Simulation summary

When an O atom (bonded to 1 In, 1 Ga and 1 Zn at 1.91 to 2.04 Å) in InGaZnO4 quenched into the amorphous state at 270 K ps⁻¹ (no defects, quench #3) is calculated with HSE06 on r2SCAN geometries (remark: such values missed their lab check; a learned potential made the glass), the C_Q (e²qQ/h) of ¹⁷O is 5.81 MHz.